Calculated properties

r²SCAN predicts that YCr2Si2C (P4/mmm) (no spin) has a shear modulus of 112 GPa and a Young's modulus E of 279 GPa.